{"compound": "β-Si3N4(0001) with 6.0 F and 6.0 NH per nm²", "system": "O atom (in C4H10AlO; bonded to C and Al) of reacted AlMe2(OiPr) (split into C4H10AlFO (with F from the slab, on F) and CH3 (on Si)), surface coverage 0.67 nm⁻²", "method": "r2SCAN ΔSCF on r2SCAN+rVV10 geometries", "remark": "not checked against measurements; other products may be lower", "core-level O 1s binding-energy shift (relative to O bonded to C and Al in gaseous AlMe2(OiPr)) [eV]": -0.75, "initial-state part of the O 1s shift (relative to O bonded to C and Al in gaseous AlMe2(OiPr)) [eV]": 0.01, "final-state (screening) part of the O 1s shift (relative to O bonded to C and Al in gaseous AlMe2(OiPr)) [eV]": -0.76}
{"compound": "amorphous Al2O3 on amorphous SiO2", "system": "O atom (bonded to 2 Al at 1.69 to 1.70 Å with an angle of 129°; 1.2 Å into the amorphous Al2O3 from the interface) in a stack", "method": "r2SCAN ΔSCF on HSE06 geometries", "remark": "atoms' shifts narrowly missed their lab check; one small model of the interface", "core-level O 1s binding-energy shift (relative to the mean line inside the amorphous Al2O3) [eV]": -1.09}
{"compound": "tetragonal O3SrTi", "space_group": "I4/mcm, tetragonal", "system": "vacancy-vacancy pair (V_Sr–V_O), charge 0, on the O site with 2 Ti at 1.96 Å and 4 Sr at 2.67 to 2.85 Å, atom: O with 2 Ti at 1.91 to 1.96 Å and 3 Sr at 2.74 to 2.81 Å, 2.8 Å from the defect", "method": "r2SCAN ΔSCF", "remark": "such values missed their lab check", "core-level O 1s binding-energy shift (relative to the same site in the perfect crystal) [eV]": 0.15, "core-level O 1s binding-energy shift (relative to the mean over O's sites in the perfect crystal) [eV]": 0.16, "initial-state part of the O 1s shift (relative to the same site in the perfect crystal) [eV]": 0.19, "final-state (screening) part of the O 1s shift (relative to the same site in the perfect crystal) [eV]": -0.04}
{"compound": "ordered Hf0.5Zr0.5O2", "space_group": "Pc, monoclinic", "system": "Y substitutional on Zr (Y_Zr), polar orthorhombic phase, Hf and Zr in alternate (001) planes, charge -1, atom: O with 1 Hf at 2.05 Å, 1 Zr at 2.08 Å and 1 Y at 2.15 Å, 2.2 Å from the defect", "method": "HSE06 ΔSCF on r2SCAN geometries", "remark": "such values missed their lab check", "core-level O 1s binding-energy shift (relative to the same site in the perfect crystal) [eV]": -0.45, "core-level O 1s binding-energy shift (relative to the mean over O's sites in the perfect crystal) [eV]": -0.68}
{"compound": "m-HfO2(001) on a-SiO2", "system": "O atom (bonded to 1 H at 0.97 Å and 2 Hf at 2.19 Å; bonded to the added H; 0.7 Å into the monoclinic HfO2 from the interface) at an O vacancy with added 2 H (charge +4; 1.6 Å into the monoclinic HfO2 from the interface) in a stack", "method": "r2SCAN ΔSCF on HSE06 geometries", "remark": "atoms' shifts narrowly missed their lab check; one small model of the interface; the passivant doesn't stay bonded at the defect", "core-level O 1s binding-energy shift (relative to the same atom without the defect) [eV]": 3.63}
{"compound": "amorphous Al2O3 on amorphous InGaZnO4", "system": "O atom (bonded to 1 Ga at 1.92 Å, 2 Zn at 1.99 to 2.17 Å and 1 In at 2.29 Å; 2.4 Å from the defect's centre; 5.0 Å into the amorphous InGaZnO4 from the interface) at an O vacancy (charge +2; 6.4 Å into the amorphous InGaZnO4 from the interface) in a stack", "method": "HSE06 ΔSCF", "remark": "atoms' shifts narrowly missed their lab check; one small model of the interface; includes a wider rearrangement of the stack; atoms move off their sites; the defect has rebonded away from its first site", "core-level O 1s binding-energy shift (relative to the mean line inside the amorphous InGaZnO4 without the defect) [eV]": 0.76}
{"compound": "Al2O3 on Al0.25Ga0.75N(0001)", "system": "O atom (bonded to 2 Al at 1.69 to 1.74 Å with an angle of 130°; 3.0 Å from the defect's centre; 1.2 Å into the amorphous Al2O3 from the interface at the N face (000-1) of Al0.25Ga0.75N) at an O vacancy (charge +2; 3.9 Å into the amorphous Al2O3 from the interface at the N face (000-1) of Al0.25Ga0.75N) in a stack", "method": "HSE06 ΔSCF", "remark": "atoms' shifts narrowly missed their lab check; one small model of the interface; the glass has partly ordered; includes a wider rearrangement of the stack; atoms move off their sites", "core-level O 1s binding-energy shift (relative to the mean line inside the amorphous Al2O3 without the defect) [eV]": -0.72}
{"compound": "SiO2/4H-SiC stack with (0001) and (000-1) interfaces (model 4)", "system": "O atom (bonded to 2 Si at 1.63 to 1.64 Å with an angle of 134°; 5.4 Å into the amorphous SiO2 from the interface at the C face (000-1) of 4H-SiC) in a stack", "method": "PBEsol ΔSCF on HSE06 geometries", "remark": "atoms' shifts narrowly missed their lab check; one small model of the interface", "core-level O 1s binding-energy shift (relative to the mean line inside the amorphous SiO2) [eV]": 0.07, "initial-state part of the O 1s shift (relative to the mean line inside the amorphous SiO2) [eV]": 0.05, "final-state (screening) part of the O 1s shift (relative to the mean line inside the amorphous SiO2) [eV]": 0.02}
{"compound": "amorphous In-Ga-Zn-O (In:Ga:Zn = 2:3:1)", "system": "O atom (neighbours Ga at 1.83 Å (which has 5 O), Ga at 1.93 Å (5 O), In at 2.15 Å (5 O); 1.93 Å from the defect) at an O vacancy holding one H (charge -1; as H on metal; the missing O was bonded to 1 In and 2 Ga; nearest metals Ga at 1.6 Å, Ga at 2.2 Å, In at 2.5 Å, Ga at 2.7 Å and Ga at 3.5 Å)", "method": "HSE06 ΔSCF on r2SCAN geometries", "remark": "not checked against measurements; a learned potential made the glass; it may ionize in a larger cell; metals trap two of the electrons, and in HSE06 such forms are almost never as stable as charge +1; without the cell's charged background, about 0.2 eV higher per unit of positive charge", "core-level O 1s binding-energy shift (relative to its element's mean in the defect-free film) [eV]": -0.72}
{"compound": "bilayer of a-Al2O3 on top of a-InGaZn4O7", "system": "O atom (bonded to 3 Al at 1.82 to 1.96 Å; 4.5 Å from the defect's centre; 5.3 Å into the amorphous Al2O3 from the interface) at an O vacancy (charge 0; 5.1 Å into the amorphous Al2O3 from the interface) in a stack", "method": "PBEsol ΔSCF on HSE06 geometries", "remark": "atoms' shifts narrowly missed their lab check; one small model of the interface", "core-level O 1s binding-energy shift (relative to the same atom without the defect) [eV]": -0.02, "initial-state part of the O 1s shift (relative to the same atom without the defect) [eV]": -0.04, "final-state (screening) part of the O 1s shift (relative to the same atom without the defect) [eV]": 0.02}
{"compound": "OZn", "system": "vacancy-Li pair (V_O–Li_Zn), charge -1, atom: O with 1 Li at 1.90 Å and 3 Zn at 1.93 to 1.94 Å, 1.9 Å from the defect", "method": "PBEsol ΔSCF on r2SCAN geometries", "remark": "such values missed their lab check", "core-level O 1s binding-energy shift (relative to the perfect crystal) [eV]": -0.87}
{"compound": "hydroxylated α-Al2O3(0001) surface with 15.3 bridging OH groups per nm²", "system": "O atom (in CH3O3S, which has no bond to the surface; bonded to S; accepting 2 H bonds from O) of reacted MeSO3H (split into CH3O3S (with no bond to the surface) and H (on O)), surface coverage 0.73 nm⁻²", "method": "HSE06 ΔSCF on r2SCAN+rVV10 geometries", "remark": "not checked against measurements; other products may be lower", "core-level O 1s binding-energy shift (relative to O bonded to S in gaseous MeSO3H) [eV]": -2.31}
{"compound": "amorphous In-Ga-Zn-O (In:Ga:Zn = 3:1:1)", "system": "O atom (of a hydroxyl; neighbours In at 2.14 Å (which has 4 O), In at 2.25 Å (6 O), In at 2.40 Å (6 O); H at 0.990 Å; 0.99 Å from the defect) at interstitial H (charge +1; as a hydroxyl; nearest metals In at 2.6 Å, In at 2.7 Å, In at 2.8 Å, Ga at 2.8 Å and In at 3.0 Å)", "method": "HSE06 ΔSCF on r2SCAN geometries", "remark": "a learned potential made the glass; without the cell's charged background, about 0.2 eV higher per unit of positive charge", "core-level O 1s binding-energy shift (relative to its element's mean in the defect-free film) [eV]": 1.75}
{"compound": "Al0.25Ga0.75N with SiO2 films on its polar faces", "system": "O atom (bonded to 1 Si at 1.62 Å and 1 Al at 1.75 Å with an angle of 125°; 0.9 Å into the amorphous SiO2 from the interface at the metal face (0001) of Al0.25Ga0.75N) in a stack", "method": "r2SCAN ΔSCF on HSE06 geometries", "remark": "atoms' shifts narrowly missed their lab check; one small model of the interface", "core-level O 1s binding-energy shift (relative to the mean line inside the amorphous SiO2) [eV]": -1.09}
{"compound": "TiN(001)/amorphous SiO2/TiN(001) with an excess of 1.7 O atoms nm⁻²", "system": "O atom (bonded to 1 Si at 1.63 Å and 1 Ti at 1.89 Å with an angle of 103°; 3.0 Å from the defect's centre; 2.1 Å into the amorphous SiO2 from the electrode's outer plane) at C on O's site (2.7 Å into the amorphous SiO2 from the electrode's outer plane) in a stack", "method": "PBEsol ΔSCF on r2SCAN geometries", "remark": "atoms' shifts narrowly missed their lab check; one small model of the interface; atoms move off their sites", "core-level O 1s binding-energy shift (relative to the same atom without the defect) [eV]": -2.13, "initial-state part of the O 1s shift (relative to the same atom without the defect) [eV]": -0.84, "final-state (screening) part of the O 1s shift (relative to the same atom without the defect) [eV]": -1.29}
{"compound": "bilayer of a-HfO2 on top of a-InGaZnO4", "system": "O atom (bonded to 1 Zn at 1.92 Å and 2 In at 2.06 to 2.10 Å; 3.2 Å from the defect's centre; 4.6 Å into the amorphous InGaZnO4 from the interface) at an O vacancy (charge 0; 5.2 Å into the amorphous InGaZnO4 from the interface) in a stack", "method": "HSE06 ΔSCF", "remark": "atoms' shifts narrowly missed their lab check; one small model of the interface", "core-level O 1s binding-energy shift (relative to the same atom without the defect) [eV]": -0.32}
{"compound": "bixbyite In2O3", "space_group": "Ia-3, cubic", "system": "Cl substitutional on O (Cl_O), charge +1, atom: O with 4 In at 2.08 to 2.24 Å, 4.3 Å from the defect", "method": "HSE06 ΔSCF on r2SCAN geometries", "remark": "such values missed their lab check", "core-level O 1s binding-energy shift (relative to the perfect crystal) [eV]": 0.65}
{"compound": "o-Hf0.5Zr0.5O2(100)/a-SiO2 heterostructure", "system": "O atom (bonded to 2 Hf at 2.03 to 2.34 Å and 1 Zr at 2.19 Å; 2.9 Å into the orthorhombic Hf0.5Zr0.5O2 from the interface) in a stack", "method": "PBEsol ΔSCF on HSE06 geometries", "remark": "atoms' shifts narrowly missed their lab check; one small model of the interface; the alloy is an ordered stand-in", "core-level O 1s binding-energy shift (relative to the mean line inside the orthorhombic Hf0.5Zr0.5O2) [eV]": -0.38, "initial-state part of the O 1s shift (relative to the mean line inside the orthorhombic Hf0.5Zr0.5O2) [eV]": -0.29, "final-state (screening) part of the O 1s shift (relative to the mean line inside the orthorhombic Hf0.5Zr0.5O2) [eV]": -0.09}
{"compound": "rutile O2Sn", "space_group": "P42/mnm, tetragonal", "system": "vanadium substitutional on Sn, charge +1, atom: O with 1 V at 1.88 Å and 2 Sn at 2.14 to 2.15 Å, 1.9 Å from the defect", "method": "PBEsol ΔSCF on r2SCAN geometries", "remark": "such values missed their lab check", "core-level O 1s binding-energy shift (relative to the perfect crystal) [eV]": 0.21}
{"compound": "indium zinc oxide (amorphous, 5 In per 1 Zn)", "system": "O atom (of those within 4 Å) whose 1s level changes most at an O vacancy holding one H (charge +1)", "method": "LAK ΔSCF on r2SCAN geometries", "remark": "not checked against measurements; a learned potential made the glass; without the cell's charged background, about 0.2 eV higher per unit of positive charge", "core-level O 1s binding-energy shift (relative to its element's mean in the defect-free film, mean over 6 sites) [eV]": 0.26, "core-level O 1s binding-energy shift (relative to its element's mean in the defect-free film, lowest of 6 sites) [eV]": -0.21, "core-level O 1s binding-energy shift (relative to its element's mean in the defect-free film, highest of 6 sites) [eV]": 0.71}
{"compound": "Ga2O3 in the amorphous phase", "system": "O atom (of a hydroxyl; neighbours Ga at 1.85 Å (which has 4 O), Ga at 1.94 Å (5 O); H at 0.969 Å; 0.97 Å from the defect) at interstitial H (charge -1; as a hydroxyl; nearest metals Ga at 2.4 Å, Ga at 2.4 Å, Ga at 2.8 Å, Ga at 3.0 Å and Ga at 3.3 Å)", "method": "LAK ΔSCF on r2SCAN geometries", "remark": "a learned potential made the glass; metals trap two of the electrons, and in HSE06 such forms are almost never as stable as charge +1; includes a lasting rearrangement of the glass; without the cell's charged background, about 0.2 eV higher per unit of positive charge", "core-level O 1s binding-energy shift (relative to its element's mean in the defect-free film) [eV]": 1.47}
{"compound": "amorphous In-Ga-Zn-O (In:Ga:Zn = 1:1:2)", "system": "O atom (of a hydroxyl; neighbours Ga at 1.93 Å (which has 4 O), Zn at 2.06 Å (4 O), Zn at 2.23 Å (5 O); H at 0.995 Å; 0.99 Å from the defect) at an O vacancy holding two H (charge +2; as one H on metal and a hydroxyl; the missing O was bonded to 1 In, 1 Ga and 2 Zn; nearest metals In at 2.0 Å, Zn at 2.2 Å, Zn at 2.4 Å, Ga at 2.6 Å and Zn at 3.5 Å)", "method": "r2SCAN ΔSCF", "remark": "a learned potential made the glass; includes a lasting rearrangement of the glass; without the cell's charged background, about 0.2 eV higher per unit of positive charge", "core-level O 1s binding-energy shift (relative to its element's mean in the defect-free film) [eV]": 1.79}
{"compound": "a-Al2O3 on (-201)-oriented β-Ga2O3", "system": "O atom (bonded to 3 Al at 1.74 to 1.90 Å; 2.6 Å from the defect's centre; 4.7 Å into the amorphous Al2O3 from the interface) at an O vacancy (charge +2; 5.4 Å into the amorphous Al2O3 from the interface) in a stack", "method": "r2SCAN ΔSCF on HSE06 geometries", "remark": "atoms' shifts narrowly missed their lab check; one small model of the interface; the glass has partly ordered; includes a wider rearrangement of the stack; atoms move off their sites", "core-level O 1s binding-energy shift (relative to the same atom without the defect) [eV]": 0.68}
{"compound": "InGaZnO4 in the amorphous phase", "system": "O atom (neighbours Ga at 1.89 Å (which has 4 O), Ga at 1.91 Å (4 O), Zn at 2.08 Å (4 O), Zn at 2.14 Å (4 O); 2.8 Å from the defect) at an O vacancy (charge 0; the missing O was bonded to 2 Ga and 1 Zn; nearest metals Ga at 1.3 Å, Zn at 1.9 Å, Ga at 2.5 Å, Ga at 3.1 Å and Zn at 3.4 Å)", "method": "LAK ΔSCF on r2SCAN geometries", "remark": "not checked against measurements; a learned potential made the glass", "core-level O 1s binding-energy shift (relative to its element's mean in the defect-free film) [eV]": 1.06}